First-principles data

amorphous InGaZnO4, O atom (of a hydroxyl; neighbours Zn at 1.99 Å (which has 4 O), Zn at 2.04 Å (6 O), In at 2.15 Å (6 O); H at 1.007 Å; 1.01 Å from the defect) at interstitial H (charge +1; as a hydroxyl; nearest metals Zn at 2.3 Å, Zn at 2.3 Å, Zn at 2.6 Å, Zn at 2.6 Å and In at 2.8 Å)
functional: r2SCAN
remark: such values missed their lab check; a learned potential made the glass
nuclear quadrupole coupling constant C_Q of ¹⁷O: -4.29 MHz
η (EFG): 0.27